DFT results

1. orthorhombic Sr2PdCuAl4 in Amm2, No. 38: DFT (r2SCAN) orbital-resolved DOS at EF for Sr 4d (eV⁻¹ per Sr atom) 0.51, orbital-resolved DOS at EF for Pd 4d (eV⁻¹ per Pd atom) 0.15, orbital-resolved DOS at EF for Cu 3d (eV⁻¹ per Cu atom) 0.083, orbital-resolved DOS at EF for Al 3p (eV⁻¹ per Al atom) 0.44
2. orthorhombic Li8Sb2S in Immm, No. 71: DFT (r2SCAN) ΔE_hull 51 meV atom⁻¹, cohesive energy 2.78 eV atom⁻¹, density ρ 2.83 g/cm³, formation energy per atom including spin-orbit coupling -0.900 eV atom⁻¹